Simulation summary

At the r²SCAN-D4//PBE0-D3(BJ) level, the gas-phase reaction MoI4 + SiH4 → MoHI3 + SiH3I (remark: not checked against measurements) shows a reaction enthalpy change, ΔH_rxn (298 K) of 63.7 kJ/mol.

At the CCSD(T)//ωB97X-D3(BJ) level, the gas-phase protolysis SiHCl3 + CH3CH(CH3)OH → SiCl3OCH(CH3)2 + H2 shows an enthalpy change from reactants to products at 298 K of -109.6 kJ/mol.

According to optB88-vdW//PBE0-D3(BJ), the gas-phase reaction cyclo[CH(CH3)CH2CH2CH2CH2] → cyclo[C(CH3)CH2CH2CH2CH2] + H (remark: not checked against measurements) has a molar enthalpy of reaction at 298 K of 380.4 kJ/mol.

At the PBE0-D3(BJ) level, the gas-phase reaction Zn(acac)2 + HF → ZnF(acac) + Hacac (acac: acetylacetonato) (remark: not checked against measurements) shows a reaction enthalpy change, ΔH_rxn (298 K) of 55.5 kJ/mol and an entropy change of the reaction at 298 K and 1 bar of 60 J/(mol K).

According to ωB97M(2)//PBE0-D3(BJ), the gas-phase reaction Zr(MeCp)2Me(OMe) + HF → Zr(MeCp)2F(OMe) + CH4 (remark: not checked against measurements) has a reaction enthalpy change, ΔH_rxn (298 K) of -208.3 kJ/mol.

At the ωB97M(2)//PBE0-D3(BJ) level, the gas-phase reaction SnMe4 + HF → SnMe3F + CH4 (remark: not checked against measurements) shows a reaction enthalpy change, ΔH_rxn (298 K) of -101.0 kJ/mol.

According to PBE0-D3(BJ), the gas-phase reaction Si(tBu)F3 → SiHF3 + Me2C=CH2 (remark: not checked against measurements) has a reaction enthalpy change, ΔH_rxn (298 K) of 126.8 kJ/mol and an entropy change of the reaction at 298 K and 1 bar of 175 J/(mol K).

At the PBE0-D3(BJ) level, the gas-phase reaction SiHCl3 + HF → SiFCl3 + H2 shows a reaction enthalpy change, ΔH_rxn (298 K) of -114.9 kJ/mol and an entropy change of the reaction at 298 K and 1 bar of -26 J/(mol K).

At the CCSD(T)//ωB97X-D3(BJ) level, the ligand-exchange pathway from Zn(C2H5)2 + Si2H6 to ZnH(C2H5) + CH3CH2SiH2SiH3 in the gas phase (remark: not checked against measurements) shows an enthalpy change from reactants to products at 298 K of -11.9 kJ/mol.

According to r²SCAN-D4//ωB97X-D3(BJ), the reaction of Ga(CH3)3 with SiH2Cl2 to form Ga(SiHCl2)(CH3)2 and CH4 in the gas phase (remark: not checked against measurements) has an enthalpy change from reactants to products at 298 K of -33.8 kJ/mol.

At the CCSD(T)//PBE0-D3(BJ) level, the gas-phase reaction Zr(NMe2)(OMe)3 → ZrH(OMe)3 + MeN=CH2 (remark: not checked against measurements) shows a reaction enthalpy change, ΔH_rxn (298 K) of 184.6 kJ/mol.

According to ωB97M(2)//PBE0-D3(BJ), the gas-phase reaction TaF4(NiPr2) → TaHF4 + iPrN=CMe2 (remark: not checked against measurements) has a reaction enthalpy change, ΔH_rxn (298 K) of 202.7 kJ/mol.

At the ωB97M-V//PBE0-D3(BJ) level, the gas-phase reaction Al(CH3CH(CH2)CH3)2(CH2CHCH2) → Al(CH3CH(CH2)CH3)(CH2CHCH2)(CH3CHCH2) + CH3 (remark: not checked against measurements) shows a molar enthalpy of reaction at 298 K of 326.8 kJ/mol.

At the ωB97M-V//PBE0-D3(BJ) level, the gas-phase reaction MoCpMe(CO)3 + H2 → MoHMe(CO)3 + CpH (remark: not checked against measurements) shows a reaction enthalpy change, ΔH_rxn (298 K) of 249.1 kJ/mol, a Gibbs free energy of reaction at 298 K and 1 bar of 224 kJ/mol, a Gibbs free energy of reaction at 500 K and 1 bar of 206 kJ/mol and a Gibbs free energy of reaction at 700 K and 1 bar of 189 kJ/mol.

According to CCSD(T)//PBE0-D3(BJ), the gas-phase reaction In(NMe2)3 + HF → InF(NMe2)2 + HNMe2 (remark: not checked against measurements) has a reaction enthalpy change, ΔH_rxn (298 K) of -60.2 kJ/mol.

According to r²SCAN-D4//PBE0-D3(BJ), the gas-phase reaction Ni(tmeda)Cl2 → Ni(CH3N(CH2)CH2CH2N(CH3)CH3)Cl + HCl (tmeda: tetramethylethylenediamine) (remark: not checked against measurements; a ground state's spin is unsure) has a molar enthalpy of reaction at 298 K of 230.5 kJ/mol.

At the rev-vdW-DF2//PBE0-D3(BJ) level, the gas-phase reaction Al(CH3)BrCl → Al(CH3)Br + Cl (remark: not checked against measurements) shows a molar enthalpy of reaction at 298 K of 473.7 kJ/mol.

At the PBE0-D3(BJ)//ωB97X-D3(BJ) level, the bimolecular gas-phase abstraction step CH3 + Al(C2H5)3 → CH4 + Al(C2H4)(C2H5)2 shows an enthalpy change from reactants to products at 298 K of -82.3 kJ/mol.

According to r²SCAN-D4//PBE0-D3(BJ), the gas-phase reaction SiCl2(CH3)2 → SiCl(CH2)(CH3) + HCl (remark: not checked against measurements) has a molar enthalpy of reaction at 298 K of 332.4 kJ/mol.

According to CCSD(T)//ωB97X-D3(BJ), MoO2Br2 + SiH4 → MoH(O)(SiH3O)Br2 (addition, gas phase) (remark: not checked against measurements) has an enthalpy change from reactants to products at 298 K of -33.6 kJ/mol.

At the CCSD(T)//ωB97X-D3(BJ) level, the ligand-exchange pathway from WCl6 + BH3 to WHCl5 + BH2Cl in the gas phase (remark: not checked against measurements) shows an enthalpy change from reactants to products at 298 K of -21.0 kJ/mol.

At the rev-vdW-DF2//PBE0-D3(BJ) level, the gas-phase reaction SiH2Cl2 → SiCl2 + H2 (remark: not checked against measurements) shows a molar enthalpy of reaction at 298 K of 122.4 kJ/mol.

According to CCSD(T)//PBE0-D3(BJ), the gas-phase reaction AlH2(NHMe) → AlH + MeNH2 (remark: not checked against measurements) has a reaction enthalpy change, ΔH_rxn (298 K) of 212.3 kJ/mol.

According to RPBE//PBE0-D3(BJ), the gas-phase reaction Al(C2H5)Cl2 → AlCl2 + C2H5 (remark: not checked against measurements) has a molar enthalpy of reaction at 298 K of 277.4 kJ/mol.